Task: estimate the GGA-PBEsol result for Zn5MgO6 (space group R3, No. 146) (+1% biaxial strain parallel to (0001)).
Answer: directionally averaged hole effective mass (harmonic mean) 0.566 m_0, energy relative to the unstrained structure 1.403 meV atom⁻¹ and mean in-plane stress σ_∥ (positive = tensile) 2.038 GPa

Task: estimate the PW91 result for Al2PAs (space group Cm, No. 8).
Answer: directionally averaged hole effective mass (harmonic mean) 0.292 m_0

Q: What does r²SCAN give for AlGa3N4 (space group P3m1) (-0.75% uniaxial strain along [11-20])?
A: The directionally averaged hole effective mass (harmonic mean) is 0.565 m_0, the energy relative to the unstrained structure is 0.591 meV atom⁻¹ and the uniaxial tensile stress (negative in compression) is -2.340 GPa.

Task: estimate the GGA-PBE result for GeSc2S4 (space group I-4m2, No. 119).
Answer: directionally averaged hole effective mass (harmonic mean) 0.199 m_0

Task: estimate the LDA result for Zn2MgO3 (space group Cmc21, No. 36) (-1.5% biaxial strain parallel to (001)).
Answer: directionally averaged hole effective mass (harmonic mean) 0.776 m_0

Task: estimate the GGA-PBEsol result for TaScSrBaO6 (space group P4/nmm, No. 129) (remark: doubtful).
Answer: directionally averaged hole effective mass (harmonic mean) 1.251 m_0

Q: What does AM05 give for VTaO5 (space group Cm, No. 8)?
A: The directionally averaged hole effective mass (harmonic mean) is 2.212 m_0.

Task: estimate the GGA-PBE result for GaInY2O6 (space group R3, No. 146) (remark: doubtful).
Answer: directionally averaged hole effective mass (harmonic mean) 2.551 m_0

Q: What does LDA (VWN) give for Janus SnSSe (space group P3m1) (+1.5% biaxial strain in the (0001) plane, other dimensions held)?
A: The directionally averaged hole effective mass (harmonic mean) is 0.528 m_0.

Q: What does GGA-PBEsol give for a sheet of PtPdS4 (-1.5% biaxial strain in its plane) (remark: doubtful)?
A: The directionally averaged hole effective mass (harmonic mean) is 2.377 m_0.

Task: estimate the r2SCAN+rVV10 result for a 2D sheet of WSe2.
Answer: directionally averaged hole effective mass (harmonic mean) 0.421 m_0

Q: What does r²SCAN give for Pb3ZrTi2O9 (space group Pm) (+1.5% shear strain between [100] and [010]) (remark: doubtful)?
A: The directionally averaged hole effective mass (harmonic mean) is 0.559 m_0.

Q: What does GGA-PBE give for Ge2Bi2Te5 (space group Cm, No. 8) (remark: doubtful: the gap is so narrow that the bands may be inverted)?
A: The directionally averaged hole effective mass (harmonic mean) is 0.288 m_0.

Q: What does GGA-PBE give for CdZn5S4Se2 (space group P3m1) (+1.6% uniaxial strain along [1-100], other dimensions held)?
A: The directionally averaged hole effective mass (harmonic mean) is 0.339 m_0, the energy relative to the unstrained structure is 1.429 meV atom⁻¹ and the uniaxial tensile stress (negative in compression) is 1.520 GPa.

Q: What does r2SCAN+D3(BJ) give for Zn3CdS2Se2 (space group R3m, No. 160)?
A: The directionally averaged hole effective mass (harmonic mean) is 0.332 m_0.

Q: What does PBE+U give for TiZr2SiO8 (space group I-4, No. 82) (remark: doubtful)?
A: The directionally averaged hole effective mass (harmonic mean) is 2.551 m_0.

Task: estimate the LDA result for Mg3GeO4 (space group Cm, No. 8) (remark: doubtful).
Answer: directionally averaged hole effective mass (harmonic mean) 1.968 m_0

Q: What does r2SCAN+rVV10 give for Hf2ZrPb3O9 (space group P-3m1, No. 164)?
A: The directionally averaged hole effective mass (harmonic mean) is 0.505 m_0.

Q: What does GGA-PBEsol give for GeSi3 (space group P3m1) (remark: doubtful: the gap is so narrow that the bands may be inverted)?
A: The directionally averaged hole effective mass (harmonic mean) is 0.204 m_0.

Task: estimate the r²SCAN result for GeSi3O8 (space group Immm, No. 71) (-1.5% biaxial strain parallel to (010)).
Answer: directionally averaged hole effective mass (harmonic mean) 1.256 m_0, energy relative to the unstrained structure 9.550 meV atom⁻¹ and mean in-plane stress σ_∥ (positive = tensile) -12.88 GPa

Task: estimate the BLYP+D3 result for beta-GaSe (pressurized to 1.5 GPa) (remark: doubtful: the gap is so narrow that the bands may be inverted).
Answer: directionally averaged hole effective mass (harmonic mean) 0.084 m_0
Measurements on GaSe (hexagonal, P63/mmc) at ambient pressure find a hole mass of 0.8 m_e (in the basal plane).

Task: estimate the GGA-PBEsol result for Ge2N2O (space group Cmc21) (-1.5% uniaxial strain along [001], other dimensions held).
Answer: directionally averaged hole effective mass (harmonic mean) 1.760 m_0, energy relative to the unstrained structure 2.497 meV atom⁻¹ and uniaxial tensile stress (negative in compression) -3.345 GPa

Q: What does rev-vdW-DF2 give for monoclinic NaN3 (pressurized to 3 GPa)?
A: The directionally averaged hole effective mass (harmonic mean) is 2.297 m_0.

Q: What does GGA-PBE give for Sr2HfPbO6 (space group P4/m)?
A: The directionally averaged hole effective mass (harmonic mean) is 1.221 m_0.

Q: What does GGA-PBE give for ScTaO4 (space group P-4m2)?
A: The directionally averaged hole effective mass (harmonic mean) is 1.190 m_0.

Q: What does GFN1-xTB (tight binding) give for 8H-SiC (space group P63mc, No. 186) (+3% biaxial strain parallel to (10-10))?
A: The directionally averaged hole effective mass (harmonic mean) is 0.911 m_0, the energy relative to the unstrained structure is 27.38 meV atom⁻¹ and the mean in-plane stress σ_∥ (positive = tensile) is 12.45 GPa.
Measurements on unstrained SiC (6H, P63mc) find a hole mass of 1 m_e (single overall value).

Q: What does mBJ give for TiSiO4 (space group Cmmm, No. 65)?
A: The directionally averaged hole effective mass (harmonic mean) is 2.002 m_0.

Task: estimate the GGA-PBEsol result for Ta2O5 (space group Cmmm, No. 65) (-0.75% [010] uniaxial strain).
Answer: directionally averaged hole effective mass (harmonic mean) 2.148 m_0, energy relative to the unstrained structure 0.712 meV atom⁻¹ and uniaxial tensile stress (negative in compression) -2.058 GPa

Q: What does GGA-PBE give for YSc2InN4 (space group I4/mmm) (remark: doubtful)?
A: The directionally averaged hole effective mass (harmonic mean) is 0.394 m_0.

Q: What does PBE+D3(BJ) give for Al2InP2As (space group P3m1, No. 156) ([1-100], [11-20] shear strain component = +1.12%)?
A: The directionally averaged hole effective mass (harmonic mean) is 0.221 m_0.

Q: What does LDA give for Sn2ZnCdO6 (space group R3, No. 146) (-0.8% biaxial strain parallel to (0001))?
A: The directionally averaged hole effective mass (harmonic mean) is 2.544 m_0.

Task: estimate the GGA-PBEsol result for SnHfGe2O8 (space group Cmm2, No. 35) (-2.4% biaxial strain parallel to (010)).
Answer: directionally averaged hole effective mass (harmonic mean) 1.634 m_0, energy relative to the unstrained structure 25.56 meV atom⁻¹ and mean in-plane stress σ_∥ (positive = tensile) -16.11 GPa